{"formula": "Ti5Te4(100) on top of Sc4C3(110)", "xc": "r2SCAN+rVV10", "interface dipole potential [eV]": 0.52}
{"formula": "LaNi2(111) on top of NiWO4(010)", "xc": "r2SCAN+rVV10", "interface dipole potential [eV]": -1.14}
{"formula": "YTaO4(001) on top of AgCl(110)", "xc": "r2SCAN+rVV10", "interface dipole potential [eV]": -0.29}
{"formula": "Sr(0001) on top of MgO(100)", "xc": "r2SCAN+rVV10", "interface dipole potential [eV]": 0.96}
{"formula": "TeO2 on BiOI", "xc": "r2SCAN+rVV10", "interface dipole energy [eV]": 0.006}
{"formula": "ZnCN2(100) on top of SiS2(110)", "xc": "r2SCAN+rVV10", "interface dipole potential [eV]": 0.79}
{"formula": "I4/mcm Mo5Si3(100) on Fd-3m ZnAl2S4(100)", "xc": "r2SCAN+rVV10", "interface dipole potential [eV]": -1.45}
{"formula": "V2MoO8(010) on top of GaP(110)", "xc": "r2SCAN+rVV10", "interface dipole potential [eV]": 1.61}
{"formula": "vertical BiOBr/BiTeCl heterostructure of monolayers", "xc": "r2SCAN+rVV10", "interface dipole energy [eV]": -0.005}
{"formula": "vertical PbI2/Bi2Te2Se heterostructure of monolayers", "xc": "r2SCAN+rVV10", "interface dipole energy [eV]": -0.059}
{"formula": "P-3m1 La2O2Se(0001) on P63mc InN(0001)A", "xc": "r2SCAN+rVV10", "interface dipole potential [eV]": -1.13}
{"formula": "Ni3Se2(10-11) on top of Zn2SnO4(001) [spinel (100)]", "xc": "r2SCAN+rVV10", "interface dipole potential [eV]": 0.44}
{"formula": "BiITe on BiI3", "xc": "r2SCAN+rVV10", "interface dipole energy [eV]": 0.027}
{"formula": "Ge2Sb2Te5(0001) on top of Bi4Te3(10-14)", "xc": "r2SCAN+rVV10", "interface dipole potential [eV]": 0.37}
{"formula": "Sn(101) on top of AgScSe2(10-10)", "xc": "r2SCAN+rVV10", "interface dipole potential [eV]": -1.37}
{"formula": "NiSi2(111) on top of Si(111)", "xc": "r2SCAN+rVV10", "interface dipole potential [eV]": 0.07}
{"formula": "Sc2C(10-10) on top of trigonal SiO2(10-10)", "xc": "r2SCAN+rVV10", "interface dipole potential [eV]": -0.57}
{"formula": "I41md NbAs(001) on P213 RuSi(100)", "xc": "r2SCAN+rVV10", "interface dipole potential [eV]": -0.26}
{"formula": "BiTeI on HfNCl", "xc": "r2SCAN+rVV10", "interface dipole energy [eV]": 0.053}
{"formula": "Hf3Ge(100) on top of SrBi2Ta2O9(100)", "xc": "r2SCAN+rVV10", "interface dipole potential [eV]": 1.10}
{"formula": "P63/mmc Ta2AlC(0001) on Fd-3m MgIn2S4(100)", "xc": "r2SCAN+rVV10", "interface dipole potential [eV]": 1.12}
{"formula": "Fm-3m AcH2(110) on I-42d MgGeP2(001)", "xc": "r2SCAN+rVV10", "interface dipole potential [eV]": -2.30}
{"formula": "vertical CdPSe3/BiTeBr heterostructure of monolayers", "xc": "r2SCAN+rVV10", "interface dipole energy [eV]": -0.017}
{"formula": "Fd-3m YIr2(111) on C2/c SrAl4O7(100)", "xc": "r2SCAN+rVV10", "interface dipole potential [eV]": 1.35}
{"formula": "NiAl(110) on top of SiO2(100) [I-42d]", "xc": "r2SCAN+rVV10", "interface dipole potential [eV]": -0.10}
{"formula": "Li2CeN2(0001) on top of CrGeTe3(0001)", "xc": "r2SCAN+rVV10", "interface dipole potential [eV]": -2.25}
{"formula": "SrPd2(111) on top of Si2N2O(100)", "xc": "r2SCAN+rVV10", "interface dipole potential [eV]": -2.43}
{"formula": "ZrGeTe4(010) on top of Sb2TeSe2(0001)", "xc": "r2SCAN+rVV10", "interface dipole potential [eV]": 0.08}
{"formula": "C2/m CuAl(11-2) on P21/c Ba3P14(011)", "xc": "r2SCAN+rVV10", "interface dipole potential [eV]": 0.67}
{"formula": "YRh2(100) on top of SiO2(100) [I-42d]", "xc": "r2SCAN+rVV10", "interface dipole potential [eV]": -0.81}
{"formula": "vertical GaS/PbBi2Te4 heterostructure of monolayers", "xc": "r2SCAN+rVV10", "interface dipole energy [eV]": -0.033}
{"formula": "NiAl(110) on top of trigonal GeO2(10-11)", "xc": "r2SCAN+rVV10", "interface dipole potential [eV]": 0.20}